Calculated properties

compound	theory	result
Ni(111) with adsorbed CH₂C(C)C	rev-vdW-DF2	minimum bond length from adsorbed-species carbon to surface nickel 1.84 Å; d_max(C-C) within the adsorbate 1.48 Å; carbon–hydrogen bond length in the adsorbate 1.09 Å
SiC on the Al/Ni-terminated (110) surface of NiAl	rev-vdW-DF2	minimum bond length from adsorbed-species carbon to surface nickel 1.90 Å; minimum bond length from adsorbed-species carbon to surface aluminum 2.14 Å; minimum bond length from adsorbed-species silicon to surface nickel 2.38 Å; minimum bond length from adsorbed-species silicon to surface aluminum 2.67 Å; carbon–silicon bond length in the adsorbate 1.83 Å